When CuSiSO2 (Pmc21) (at 1 GPa) is calculated with rMS-RPBEl (remark: doubtful: the k-mesh, or the interpolation on it, may be too coarse), the magnetic moment is 0.08 μB per atom.

When Rb2CrF5 (P4/mmm) (+3% biaxial strain in the (001) plane) is calculated with HSE03, the magnetic moment is 0.00 μB per atom.